DFT results

GaInO4Zn [P2/m, monoclinic], complex of hafnium at the indium position and a missing zinc atom (Hf_In–v_Zn), Ga and Zn ordered in rows, charge -1, on the In site with 6 O at 2.17 to 2.23 Å by r²SCAN => Bader charge of one Zn atom 4.4 Å from the defect center 1.35 e, Bader charge of one O atom 4.9 Å from the defect center -1.31 e